First-principles data

Task: estimate the HSE result for InCs$_2$Sb (space group Amm2, #38).
Answer: calculated E$_g$ (direct) 0.59 eV, calculated fundamental gap including spin–orbit effects 0.49 eV and calculated lowest direct energy gap with spin–orbit effects 0.49 eV